Si3N4 on Si(001), Si atom (bonded to 3 Si at 2.34 to 2.43 Å; 2.2 Å from the defect's centre; 5.2 Å into the Si from the interface) at a Si vacancy (charge 0; 3.8 Å into the Si from the interface) in a stack
functional: HSE06
remark: one small model of the interface; atoms move off their sites
ground-state IAO charge of Si: -0.05 e

MoC [P-6m2], Ag migration by the vacancy mechanism, on Mo's site, paired with a vacancy of Mo
functional: HSE06 on r2SCAN geometries
remark: not checked against measurements; a hybrid on so coarse a k-mesh is unreliable in a metal; activation energies built on it missed their lab check
migration barrier within the (001) plane: 3.76 eV

reaction Ni(EtCp)* → Ni* + (EtCp)* on Al-terminated NiAl(100)
functional: rev-vdW-DF2
remark: this method puts whole depositions too far uphill
reaction energy at infinite separation of the adsorbed species: -0.03 eV

aqueous-phase ligand substitution [Co(H₂O)₆]²⁺ + C₅H₇NO₄²⁻ → [Co(C₅H₇NO₄)(H₂O)₃] + 3 H₂O, ligand, in any protonation state: L-glutamate
functional: r2SCAN-D4/SMD//B3LYP-D4 with 12 explicit outer waters
remark: the same calculation in ωB97M-V/SMD missed its lab check; the method's mean absolute error on like measurements is 2.9 log units
log10 of the association constant at 25 °C: 11.1

amorphous ternary oxide containing indium and zinc in a mole ratio of 5 to 1, In atom (neighbours O at 2.15, 2.17, 2.21, 2.25 and 2.30 Å; H at 1.88 Å; nearest metal In at 3.07 Å; 1.88 Å from the defect) at an O vacancy holding one H (charge +1; as H on metal; the missing O was bonded to 3 In; nearest metals In at 1.9 Å, In at 2.0 Å, In at 2.1 Å, Zn at 3.5 Å and In at 3.5 Å)
functional: LAK on r2SCAN geometries
remark: such values missed their lab check, which had only other elements; a learned potential made the glass
¹¹⁵In nuclear quadrupole coupling constant (C_Q): -136 MHz
EFG asymmetry parameter η: 0.33

monoclinic HfO₂, W-Al pair (WHf–AlHf), charge 0, spin 1/2, about C1 symmetry, nucleus: Al with 6 O at 1.85 to 2.18 Å, part of the defect, 3.8 Å from the atom with the most spin
functional: DD-PBE0 on HSE06 geometries
²⁷Al CQ: -4.21 MHz
Voronoi atomic spin population ρ: 0.001 electrons

the reaction Me-amd* + NH3* → HMe-amd* + NH2* on Co(0001), HMe-amd: N,N'-dimethylacetamidine, Me-amd: N,N'-dimethylacetamidinate
functional: RPBE//rev-vdW-DF2
remark: not checked against measurements
reaction energy at infinite separation of the adsorbed species: 0.67 eV

cubic GaSb, Sn-on-Sb substitution (SnSb), 1E20 defects/cc, defect charge -1, free-carrier scattering off
functional: PBEsol (partly with r2SCAN force constants) + T-matrix and Boltzmann transport
remark: the same calculation in r2SCAN missed its lab check on dopants that give free carriers; the defect's scattering is probably a little low; the host's gap nearly or wholly closes in this functional
lattice thermal conductivity at 300 K with defect scattering from force-constant changes only: 25.8 W/(m·K)

HfO₄Zr [Pc], Cr-on-Hf substitution (CrHf), μ_tot(q = -1) = 3 μB, μ_tot(q = -2) = 4 μB
functional: DD-r2SCAN + one-dimensional multiphonon theory with HSE06 coupling
remark: from an extrapolated curve; such values missed their lab check badly, and real capture can be far faster
direct NMP electron capture cross section, 300 K, charge state -1: 4.8e-17 cm²

Ge(001) surface with a 2×1 surface unit cell and H termination, neutral Bi atom on Ge's site, periodic surface cell, 1.28 nm²
functional: RPBE//r2SCAN+rVV10
remark: r2SCAN+rVV10 missed its lab check; includes a rearrangement of the surface
E_seg, 9th → 1st (outermost) layer (negative if favorable): -0.19 eV

rutile TiO2 [P42/mnm], Al on Ti's site, net spin 1 μB at charge 0 and 0 μB at charge -1
functional: HSE06
remark: depends on the cell's size; such energies were too low in their lab check
vertical emission energy for radiative capture of an electron by the defect in charge state 0: 1.60 eV

α-Al2O3 [R-3c], Ca on Al's site next to interstitial H, charge -1, spin 1/2, about C1 symmetry, nucleus: H with 2 Al at 1.91 to 1.99 Å and 6 O at 1.98 to 2.15 Å, part of the defect and with the most spin
functional: DD-PBE0 on HSE06 geometries
remark: this charge is never the stable one
isotropic ¹H HFCC a_iso: 1425 MHz
axial component b of the ¹H hyperfine tensor (with A∥ = a + 2b): 7.37 MHz
Voronoi atomic spin population ρ: 0.668 electrons

wurtzite AlN [P63mc], Si on Al's site next to a vacancy of Al, charge -1, spin 1/2, about C1 symmetry, nucleus: N with 3 Al at 1.87 to 1.88 Å, with the most spin
functional: r2SCAN on HSE06 geometries
¹⁴N nuclear quadrupole coupling constant: 5.09 MHz
Voronoi atomic spin population ρ: 0.770 electrons

Si₃H₈/NiSi(111) adsorption system (Ni/Si-terminated, 1.7 CH₂CHCH₂/nm² preadsorbed), cell cross-section 1.16 nm^2
functional: optB88-vdW//rev-vdW-DF2
remark: the same calculation in rev-vdW-DF2 missed its lab check on clean surfaces
surface binding energy of the adsorbate, Eb (negative if bound): -0.76 eV

clean Si(100)-p(2×2) buckled-dimer surface after addition of 6.8 HCl per nm², recoil ejection of Si2HCl3 from the surface, 23.22 eV center-of-mass recoil of Si₂HCl₃ along the outward normal, with its Si atom 3.16 Å below the highest atom and 2 Si-Si bonds to the substrate, cell area 1.18 nm², T = 0 K, one trajectory
functional: r2SCAN molecular dynamics
net rise of the Si₂HCl₃ over the first 75.73 fs: 3.53 Å
net rise of the Si₂HCl₃ over the first 87.21 fs: 4.02 Å
net rise of the Si₂HCl₃ over the first 101.1 fs: 4.55 Å

HCOOH* → HCO* + OH* on CH₃/Ru(0001) (CH₃ precoverage = 5.9 nm⁻²), cell cross-section 1.02 nm^2
functional: harmonic transition-state theory on optB88-vdW//rev-vdW-DF2
remark: the same calculation in rev-vdW-DF2 missed its lab check on clean surfaces' barriers; an adsorbed state may be short-lived
log10 of the backward rate constant in site⁻¹ s⁻¹ at 300 °C and unit coverages: 5.6